First-principles data

Co3CrLa2P4 (P-4m2, No. 115) by rMGGAC (remark: doubtful) -> magnetic moment 0.26 μB per atom
Sc2Ca3O6 (I4/mmm, No. 139), lattice fixed to that of Sr3Sc2O6 by hybrid DFT (HSE06) -> mean distance to the nearest neighbour 2.132 Å, mean distance from the Ca site to its first shell of neighbours 2.547 Å
L10 RhV by DFT (r2SCAN) -> bulk modulus 254 GPa
Co3Ni2Mn (C2/m, No. 12) by MACE-MPA-0 (machine-learned potential) -> bulk modulus 171 GPa